DFT results

At the PET-OMAD-S (machine-learned potential) level, ordered Ga0.5Al0.5As0.5Sb0.5 (space group R3m) shows an elastic stiffness constant C44 of 28.13 GPa, a Voigt-Reuss-Hill Poisson ratio ν_VRH of 0.264, a calculated Vickers hardness (empirical relation) of 4.588 GPa, a v_L (polycrystal) of 4.494 km s⁻¹, a transverse elastic wave velocity in the polycrystal of 2.544 km s⁻¹ and a Debye temperature derived from elastic moduli of 284.5 K.

According to SevenNet-0+D3(BJ) (machine-learned potential), the (001) surface plane of magnesium zirconium oxide (MgZr2O5) (space group Cmcm) (15.6 Å thick) has a surface energy σ of 1.67 J/m^2.

At the rev-vdW-DF2 level, an ultrathin sheet of cobalt tin chloride (CoSnCl6) (space group R3) (N = 2 layers) shows an average nearest-neighbor distance of 2.419 Å, a thickness between the outermost atoms of 8.635 Å and an average interlayer spacing of 5.844 Å.

At the GGA-PBEsol level, MgZnNF (space group P-6m2) shows a cell length a of 3.510 Å, a c-axis length of 4.460 Å, a ρ of 4.282 g cm⁻³, an average nearest-neighbor distance of 2.027 Å and a min. internuclear distance of 2.027 Å.

At the vdW-DF level, an ultrathin sheet of SiGe3H (bromine replacing the outermost hydrogen) shows an EA of 4.89 eV.

According to LDA, platinum palladium selenide (PtPdSe4) (space group P2/m) has a DOS near E_F (about ±0.4 eV) of 0.355 states/eV per atom.

At the GGA-PBEsol level, ordered TiNiSi0.25Ge0.75 (space group P-43m) shows a transverse elastic wave velocity in the polycrystal of 3.799 km s⁻¹ and a Debye temperature derived from elastic moduli of 516.5 K.

According to GGA-PBE, ordered Hf0.5Zr0.5GeO4 (space group C2) has a calculated width of the largest electronic gap close to E_F of 4.104 eV and a calculated E_gap (HOMO-LUMO) of 4.104 eV.

According to PBEsol0, As substituting for O (next to 2 Ti) in Ti3SiO8 (space group P-4m2) (1 in 16) has a calculated E_gap (HOMO-LUMO) of 2.072 eV, a total spin moment per cell of 1 μB and a maximum local spin moment of 0.382 μB.

At the GGA-PBE level, a Zn_Cu center in IrCuAl4 intermetallic (space group I422) (1 of 4 replaced) shows a cell length a of 6.125 Å, a c-axis length of 4.981 Å, an average distance from the impurity site to the 10 nearest atoms of 2.644 Å and a per-atom volume change ΔV/V_0 of 0.771 %.

At the GGA-PBE level, calcium zirconium niobium oxide (CaZrNb2O8) (space group C2) shows a cell length a of 6.997 Å, a b-axis length of 10.94 Å and a c-axis length of 5.058 Å.

At the MS2 level, a Se_P center (site 2 of 2) in Na3BP2 (space group P21/c) (1 of 8 replaced) (remark: doubtful: it includes the strain energy of another functional's geometry) shows an energy of substitution of 0.57 eV.